{"compound": "rock-salt lanthanum monotelluride", "space_group": "Fm-3m", "system": "Y(La), 1/16 substitution", "method": "PBEsol", "remark": "doubtful: it includes the strain energy of another functional's geometry", "substitution energy E_sub [eV]": 0.53}
{"compound": "MgO4Zn3", "space_group": "P3m1", "system": "Ag(Mg), 1/4 substitution", "method": "PBEsol", "total spin magnetic moment of the cell [Bohr magnetons]": 0.997, "largest single-site spin moment (m_max) [Bohr magnetons]": 0.299}
{"compound": "Al2As2Ga3P3", "space_group": "Cm", "method": "GFN1-xTB (tight binding)", "Hill shear modulus [GPa]": 34.84, "VRH Young's modulus [GPa]": 88.50, "Poisson's ratio (Hill)": 0.270, "Vickers hardness (empirical model) [GPa]": 5.261}
{"compound": "Mg5O6Zn", "space_group": "C2/m", "method": "HSE06@PBE", "calculated largest spacing between adjacent energy levels near the Fermi level [eV]": 5.332, "calculated energy separation between the highest filled and lowest empty states [eV]": 5.332}
{"compound": "Ag", "space_group": "Fm-3m", "method": "r2SCAN", "bulk modulus B [GPa]": 104, "experiment": "bulk modulus = 103.6 GPa (single crystal, from (C11+2C12)/3, ultrasonic)"}
{"compound": "cubic rubidium tetrahydridoborate", "space_group": "F-43m", "system": "(001) surface plane, slab thickness = 10.4 Å", "method": "HSE06", "electron affinity (EA) [eV]": 0.79}
{"compound": "NiSb2O4", "space_group": "P42/mbc", "system": "Ge substituting for Sb, 1 in 8", "method": "PBEsol", "remark": "not the ground state", "substitution energy E_sub [eV]": 0.26}
{"compound": "AgAsBa", "space_group": "P6_3/mmc", "system": "(11-20) surface plane, slab thickness = 11.4 Å", "method": "LDA", "calculated electronic band gap [eV]": 0.00}
{"compound": "As2BGa", "space_group": "R3m", "method": "PBE", "E_form [eV atom⁻¹]": 0.05}
{"compound": "vysotskite (palladium monosulfide)", "space_group": "P4_2/m", "system": "As(S), 1/16 substitution", "method": "SCAN", "remark": "doubtful: the moment doesn't fit the electron count, so bands are partly filled on this k-mesh", "calculated energy separation between the highest filled and lowest empty states [eV]": 0.000}
{"compound": "N3Nb2Ta", "system": "(10-10) slab, ~7 Å slab cut parallel to the {11-20} planes of the hexagonal parent structure", "method": "PBEsol", "work function Φ [eV]": 4.22}
{"compound": "GeHfO4", "space_group": "P6_3mc", "system": "Ga(Ge), 1/6 substitution", "method": "PW91", "calculated largest spacing between adjacent energy levels near the Fermi level [eV]": 4.374, "calculated energy separation between the highest filled and lowest empty states [eV]": 0.000}
{"compound": "PdTa2S4Se2", "space_group": "C2/m", "system": "sheet, 1 layer", "method": "PBE+D3(BJ)", "energy of cleavage [J m⁻²]": 0.52}
{"compound": "CoINiSb", "space_group": "P3m1", "system": "(11-20) surface plane, slab thickness = 7.8 Å", "method": "PBEsol", "density of electronic states g(E) within roughly 0.2 eV on either side of the Fermi level [states/eV per atom]": 0.878}
{"compound": "GePdPtSi", "space_group": "Pmc2_1", "method": "r2SCAN", "E_form [eV atom⁻¹]": -0.52}
{"compound": "Ni2SiTeY2", "space_group": "R3m", "system": "(11-20) surface plane, slab thickness = 4.3 Å", "method": "LDA", "calculated electronic band gap [eV]": 0.00}